Calculated properties

crystal & symmetry & theory & result \\
\hline
C14 CeOs2 & P63/mmc & r2SCAN & average Bader volume per Ce atom 17.5 Å³; average Bader volume per Os atom 18.6 Å³ \\
Ca$_{6}$N$_{5}$Ru & #63 & r2SCAN & average Bader volume per Ca atom 13.8 Å³; average Bader volume per Ru atom 25.3 Å³; average Bader volume per N atom 20.3 Å³ \\
CoF$_{5}$Tl & #15 & r²SCAN+U & average Bader volume per Tl atom 14.7 Å³; average Bader volume per Co atom 9.2 Å³; average Bader volume per F atom 15.2 Å³ \\
Cl$_{6}$RbSrY & #163 & r²SCAN+rVV10 & average Bader volume per Rb atom 29.1 Å³; average Bader volume per Sr atom 19.0 Å³; average Bader volume per Y atom 13.9 Å³; average Bader volume per Cl atom 37.9 Å³ \\
MoV$_{2}$ & #69 & r2SCAN & average Bader volume per V atom 12.5 Å³; average Bader volume per Mo atom 17.1 Å³ \\
GaHTe & #8 & r²SCAN+rVV10 & average Bader volume per Ga atom 19.9 Å³; average Bader volume per H atom 10.1 Å³; average Bader volume per Te atom 42.9 Å³ \\
AlIn$_{2}$MnS$_{6}$ & #15 & r2SCAN & average Bader volume per Mn atom 10.6 Å³; average Bader volume per In atom 18.4 Å³; average Bader volume per Al atom 4.7 Å³; average Bader volume per S atom 26.7 Å³ \\
AlF$_{6}$GaV & #149 & r²SCAN+U & average Bader volume per Ga atom 23.8 Å³; average Bader volume per Al atom 3.0 Å³; average Bader volume per V atom 11.1 Å³; average Bader volume per F atom 15.3 Å³ \\